Simulation summary

formula; theory; remark; valence band offset ΔEv (positive if lower in the substrate) [eV]; conduction band offset ΔEc (positive if lower in the substrate) [eV]
I-42d CdSnP2(110) on F-43m GaAs(110); hybrid DFT (HSE06); not checked against measurements; -0.31; -0.45